First-principles data

With r²SCAN, we obtain for Li4IrO5 in I4/m an in-plane (ab) hole effective mass of 4.9 m0. With r²SCAN, we obtain for Ag5IO6 in R-3c an in-plane (ab) hole effective mass of 3.2 m0 and a hole effective mass along the c axis of 2.3 m0. With r²SCAN, we obtain for SrCaCuF6 in P-31c a hole effective mass along the c axis of 36 m0. Calculations on Cs2KSnBr6 in I4/m with r2SCAN+rVV10 yield an in-plane (ab) hole effective mass of 3.0 m0 and a hole effective mass along the c axis of 2.3 m0.